First-principles data

ordered Ta₀.₅Nb₀.₅B in Amm2, (010) face, 6.5 Å film by PBEsol => work function 4.24 eV